DFT results

## In2Mg3Pt2 (space group R-3m), in the Mg3Ni2In2 lattice
MACE-MPA-0 (machine-learned potential) results
bulk modulus: 107 GPa

## Cd2In2O5 (space group R3m)
MACE-MPA-0 (machine-learned potential) results
bulk modulus: 117 GPa